crystal; functional; log₁₀ of the free-hole density nh in cm⁻³; EA − EV [eV]; common logarithm of the compensating charge per cubic centimetre; supersaturation Δμ [eV]
GaAs with 8% GaSb, doped with 10^19.35 cm⁻³ Zn, grown at 500 °C with anion share 0.2 and 10^−1 bar of hydrogen, annealed at 400 °C; VASP (PBEsol with hybrid band edges); 19.32; 0.0214; 17.83; 0.208